At the B3LYP-D4/C-PCM with 12 explicit outer waters level, aqueous [Cu(C5H7O2)(H2O)] (T-shaped, singlet, ligand bound by 2 carbonyl O; ligand, in any protonation state: acetylacetonate) shows a mean bond length from Cu to the ligand's carbonyl O of 2.033 Å, an average copper–water bond length of 1.954 Å, a hydrogen-bond number N_HB (donor: solute, acceptor: outer waters) of 2 and a hydrogen-bond number N_HB (donor: outer waters, acceptor: solute) of 5.

According to B3LYP-D4/C-PCM with 12 explicit outer waters, [Cu(C5H7O2)(H2O)4]+ in water (octahedral, doublet, ligand bound by 2 carbonyl O; ligand, in any protonation state: acetylacetonate) has a mean bond length from Cu to the ligand's carbonyl O of 1.964 Å, an average copper–water bond length of 2.250 Å, a hydrogen-bond number N_HB (donor: solute, acceptor: outer waters) of 7 and a hydrogen-bond number N_HB (donor: outer waters, acceptor: solute) of 5.